First-principles data

orthorhombic NiSbAs(010) slab (Pmn21), slab thickness = 9.8 Å / DFT (PBEsol) / density of states within about 0.2 eV of the Fermi level: 0.322 states/eV per atom
hexagonal Ni6HfSi4 (P-6m2), neutral Ni vacancy (12-fold site), 33-atom cell, μi = μi(pure element) / r2SCAN meta-GGA / formation energy: 1.5 eV
MnCuGa (P-62m), (10-10) surface, 8.1 Å film / vdW-DF-cx / density of states within about 0.2 eV of the Fermi level: 0.694 states/eV per atom / spin polarisation near the Fermi level: -48.26 % / largest spin moment on one atom: 3.810 μB
monoclinic ZnNa2Ge2S6 (Cc), Li replacing Na (6-fold site), 1 out of 8 / r2SCAN meta-GGA / lattice constant a: 7.290 Å / lattice constant b: 12.36 Å / lattice constant c: 11.57 Å / mean distance from the doped site to its 6 nearest neighbours: 2.933 Å / change in volume per atom: -0.370 %
monoclinic La6AsP2Se3 (C2/m) / r2SCAN meta-GGA / lattice constant a: 18.88 Å / lattice constant b: 4.305 Å / lattice constant c: 8.674 Å
MnCu2In (Fm-3m), (110) surface, 4.3 Å film / r2SCAN+rVV10 / surface energy: 1.4 J/m2
TaCr2 (Fd-3m), Mo substituting for Cr, 1 in 16 / rSCAN / density of states within about 0.4 eV of the Fermi level: 0.979 states/eV per atom
Rb4IrO4 (I4/m), (100) surface, 12.2 Å film / r2SCAN meta-GGA (remark: not the ground state) / ionization potential: 1.4 eV
monoclinic TiAl2PbO6 (C2/c), neutral interstitial H atom, cell size N_atoms = 40 / HSE06 hybrid DFT / calculated widest gap near the Fermi level: 3.422 eV / calculated gap between filled and empty levels: 1.257 eV / net spin moment of the cell: 1 μB / largest spin moment on one atom: 0.166 μB
tetragonal W2SrBaO8 (I-4) / DFT-LDA (remark: doubtful: it includes the strain energy of another functional's geometry) / formation energy: -3.0 eV/atom
cubic V (Im-3m), substitutional Mg dopant, 1 out of 32 / r2SCAN+SOC / density of states within about 0.4 eV of the Fermi level: 1.472 states/eV per atom
monoclinic Sn2Pb2S2TeSe (C2/m) / N12 (remark: doubtful: the cell and its end members may not have kept one structure) / energy of mixing from PbSnSSe and PbSnSTe in the R-3m structure: 6.882 meV/atom